First-principles data

1. tetragonal Cu2GaAlS4 [No. 82]: MACE-MPA-0 (machine-learned potential) formation energy -0.71 eV per atom
2. orthorhombic Na2HgBr4 [No. 65]: DFT (PBEsol) formation energy -1.21 eV per atom
3. MgPb5Se6 [R32]: DFT (LDA) (remark: doubtful: it includes the strain energy of another functional's geometry) formation energy -0.53 eV per atom
4. rhombohedral Mo2Ti3Hf2N7 [No. 160]: PET-OMat-S (machine-learned potential) formation energy -1.32 eV per atom
5. monoclinic Lu6P2SbAs3 [No. 8]: hybrid DFT (HSE06) (remark: doubtful: it includes the strain energy of another functional's geometry) formation energy -1.61 eV per atom
6. orthorhombic Cd2Mg3S3Se2 [No. 44]: DFT (r2SCAN) formation energy -1.26 eV per atom
7. Fe4IrCoSi2 [P-4m2]: DFT (LDA) formation energy -0.39 eV per atom
8. InAl2As2Sb [Cm]: hybrid DFT (HSE06) formation energy -0.43 eV per atom